Simulation summary

Formula & Space group & Case & Functional & Remark & Result \\
\hline
AlN(0001) with NH3 adsorbed on a quarter of the first-layer Al atoms and NH2 on all the others & - & F atom (bonded to Al of the surface; accepting 2 H bonds from N) of reacted HF (split into F (on Al) and H (on N)), surface coverage 1.00 nm⁻² & r²SCAN ΔSCF on r²SCAN+rVV10 geometries & not checked against measurements; the slab has an unscreened polarization field; other products may be lower & F 1s binding energy shift relative to F bonded to H in gas-phase HF -5.37 eV; initial-state contribution to the F 1s core-level shift relative to F bonded to H in gas-phase HF -2.08 eV; final-state term of ΔBE(F 1s) vs. gas-phase HF (reference F bonded to H) -3.29 eV \\
amorphous InGaZnO4 of low density (5.24 g/cm³) & - & O atom (bonded to 2 Ga and 2 Zn; 3.80 Å from the defect) at an O vacancy (charge 0; the missing O was bonded to 2 In and 2 Zn; nearest metals In at 1.7 Å, Zn at 1.9 Å, In at 2.1 Å, Zn at 2.1 Å and Ga at 3.4 Å) & LAK on r²SCAN geometries & such values missed their lab check; a learned potential made the glass & C_Q(¹⁷O) -2.74 MHz \\
amorphous In-Ga mixed oxide with a molar In-to-Ga ratio of 1:5 & - & Ga atom (neighbours O at 1.83, 1.84, 1.85 and 1.86 Å; nearest metal Ga at 3.01 Å; 6.86 Å from the defect) at an O vacancy holding one H (charge 0; as H on metal; the missing O was bonded to 1 In and 2 Ga; nearest metals Ga at 1.8 Å, In at 2.1 Å, Ga at 2.7 Å, Ga at 3.5 Å and Ga at 3.6 Å) & r²SCAN & not checked against measurements; a learned potential made the glass; it may ionize in a larger cell; this method's Ga and In couplings were 30 to 70% too small in two measured radicals; the isotropic part lacks core polarization; this form is never the stable one in HSE06 & a_iso for ⁶⁹Ga 260 MHz; principal hyperfine parameter A_ii(⁶⁹Ga), smallest by absolute value 256 MHz; intermediate-magnitude principal value of the ⁶⁹Ga hyperfine tensor 257 MHz; principal value of A(⁶⁹Ga) with the largest magnitude 267 MHz \\
OH-terminated amorphous Ta2O5 (4.7 OH nm⁻²) & - & reaction [C5H7O2]* + Ru(tmm)(CO)3 → [C5H7O2]Ru(tmm)(CO)2* + CO (Ru(tmm)(CO)3 = tricarbonyl(trimethylenemethane)ruthenium) at a full inhibitor layer of acetylacetone (enol) (bound by Hacac + OH* → C5H7O2* + H2O; 3.1 per nm²), slab cell with a surface area of 1.27 nm² & optB88-vdW//r²SCAN+rVV10 & not checked against measurements; an unconfirmed saddle; one patch of a glass that a learned potential made; the slab has a lower form & transition-state energy relative to the separated reactants 1.32 eV; activation energy from the adsorbed state 2.21 eV \\
Ru-doped Σ3 (111)[1-10] symmetric tilt grain boundary of fcc Cu & - & 1 solute atom per 0.66 nm² & r²SCAN & this method missed its lab check & segregation energy at the most stable site, relative to a substitutional site in bulk Cu (negative = favorable segregation) 0.05 eV \\
gas-phase reaction SiMe2Cl2 + HF → SiMe2FCl + HCl & - & - & CCSD(T)//PBE0-D3(BJ) & - & enthalpy of reaction at 298 K -47.3 kJ/mol \\
hydrogen segregated at the Cu(111)∥C-terminated 3C-SiC(-1-1-1) coincidence interface & - & areal solute density 1/0.72 nm⁻², commensurate 13:9 surface cells, θ = 13.9°, ε(SiC) = -1.4%, -1.4% & r²SCAN & not checked against measurements; an idealized interface, with no sites tried inside the SiC & energy to move a solute from an interstitial site in bulk Cu to the Cu fracture surface (negative if bound) -0.76 eV \\
the reaction SiHOC(CF3)(CHC(CF3)(O))* → SiOC(CF3)(CHC(CF3)(O))* + H* on Ru(0001) & - & - & rev-vdW-DF2 & - & TS Si···H distance (bond cleavage) 2.13 angstrom; magnitude of the TS imaginary frequency with the slab atoms held fixed 462 cm^-1; net adsorbate charge at the transition state from Bader analysis -0.45 e; zero-point energy correction to the forward activation energy -0.08 eV \\
OH-terminated amorphous Al2O3 (7.2 OH nm⁻²) & - & H2O adsorbed on a full inhibitor layer of butylphosphonic acid (bound by BuPO3H2 + OH* → PC4H10O3* + H2O; 5.4 per nm²), slab cell with a surface area of 1.11 nm² & transition-state theory on r²SCAN+rVV10 & this method missed its lab check on layers' densities and losses; one patch of a glass that a learned potential made; the reference surface relaxed to a lower form; the slab has a lower form & Arrhenius activation energy for molecular desorption (250 °C) 0.40 eV; lg(A/s⁻¹) for desorption of the undissociated molecule, T = 250 °C 15.8; log10 of the rate constant for non-dissociative desorption in s⁻¹ at 150 °C 11.1; log10 of the rate constant for non-dissociative desorption in s⁻¹ at 250 °C 12.0; log10 of the rate constant for non-dissociative desorption in s⁻¹ at 350 °C 12.6; log10 of the rate constant for non-dissociative desorption in s⁻¹ at 450 °C 13.0 \\
a-InGaZnO (In:Ga:Zn = 2:1:1) & - & O atom (neighbours Ga at 1.83 Å (which has 4 O), Zn at 2.01 Å (4 O), In at 2.16 Å (6 O), In at 2.51 Å (6 O); 3.5 Å from the defect) at an O vacancy holding one H (charge -1; as H on metal; the missing O was bonded to 3 In and 1 Zn; nearest metals In at 2.0 Å, In at 2.1 Å, Zn at 2.3 Å, In at 2.5 Å and Zn at 3.3 Å) & LAK on r²SCAN geometries & such values missed their lab check; a learned potential made the glass; it may ionize in a larger cell; metals trap two of the electrons, and in HSE06 such forms are almost never as stable as charge +1; includes a lasting rearrangement of the glass; the sign means little, as η is near 1 & C_Q(¹⁷O) -3.58 MHz; asymmetry parameter of the nuclear quadrupole interaction 0.87 \\
beta-silicon nitride & - & complex formed by a substitutional phosphorus impurity at the silicon site and a substitutional magnesium impurity at the silicon site (P_Si–Mg_Si), q = -1, point group C1 & RPBE at r²SCAN's lattice & further local modes may be missing & defect bond length d_P-N (shortest) 1.576 angstrom \\
Si(100) slab with Cl surface coverage of 3.4 atoms per square nanometre, built from the bare p(2×2) surface with buckled dimers & - & A = 1.18 nm² per surface cell & r²SCAN+rVV10 & - & mean net atomic charge (Bader) before modification, surface Si that gains 1 added Cl neighbours -0.01 e; avg. Bader partial charge, surface Si carrying 1 added Cl, after modification 0.72 e; mean Si–Si back-bond length before modification, for back bonds that stay intact, surface Si bonded to 1 of the added Cl 2.352 angstrom; ⟨d(Si–Si)⟩ of the intact back bonds after modification for surface Si bonded to 1 of the added Cl atoms 2.374 angstrom \\
methylated amorphous SiO2 (a model of SiOCH), with 2.8 Si-CH3 and 1.4 OH per nm², carrying the product of O-H* + Ru(tmm)(CO)3 → O-Ru(CO)3(tmm·H)* & - & H2 adsorbed, 1.45 nm² slab cell, gas phase at 10 Pa & transition-state theory on optB88-vdW//r²SCAN+rVV10 & not checked against measurements; one patch of a glass that a learned potential made; the precursor's own reaction is doubtful; the slab may have a lower form & log10 of the fractional coverage of physisorbed or chemisorbed intact molecules in equilibrium with the gas at 250 °C, not counting reactions -7.4 \\
the gas-phase dissociative ionization e⁻ + OsOCl3 → OsCl3⁺ + O + 2 e⁻ & - & - & B2GP-PLYP-D3(BJ)//ωB97X-D3(BJ) & not checked against measurements & 0 K thermochemical limit for the reaction 14.07 eV \\
h-BN & P63/mmc & interstitial Cl & r²SCAN+rVV10 with HSE06 band edges & a lower state may be missing & max. stable charge state q 1 e; lowest stable charge state -1 e \\
reaction [Ga(C2H8N2)(H2O)4]³⁺ ⇌ [Ga(C2H8N2)(OH)(H2O)3]²⁺ + H⁺ in aqueous solution & - & ligand, in any protonation state: ethylenediamine & DLPNO-CCSD(T)/CBS//B3LYP-D4 plus ωB97M-V/SMD solvation with no outer waters and a literature proton hydration energy & the same calculation in ωB97M-V/SMD missed its lab check; the method's mean absolute error on like measurements is 4.4 log units & acid dissociation constant (pKa) at 25 °C -2.1 \\